Calculated properties

Compound, System, Theory, Remark, "Fermi contact coupling of 1H at the atom carrying the most spin, charge state 0 [MHz]"
interstitial hydrogen near the SiO2/Si(110) heterointerface, "5.2 Å from interface 2 in a-SiO2, bonded to 1 O for q = +1 and to 1 Si for q = -1", DFT-HSE06, one site in one model; this method missed its lab check, 1460.6
interstitial H at the interface between SiO2 and Si0.75Ge0.25(110) strained to the Si lattice, "5.2 Å from interface 2 in a-SiO2, bonded to 1 O for q = +1 and to 1 Si for q = -1", DFT-HSE06, one site in one model; this method missed its lab check, 1460.6
interstitial H near the interface of Al2O3 on GaN(0001), "4.6 Å into the amorphous Al2O3 from interface 2, the N face, (000-1), of GaN against Al2O3, bonded to 1 O at charge +1, bonded to 1 Al at charge -1", DFT-HSE06, one site in one model; this method missed its lab check, 1248.8
interstitial hydrogen near the Si2N2O/Si(001) heterointerface, "4.5 Å from interface 2 in a-Si2N2O, bonded to 1 N for q = +1 and to 2 Si for q = -1", DFT-HSE06, one site in one model; this method missed its lab check, 1171.9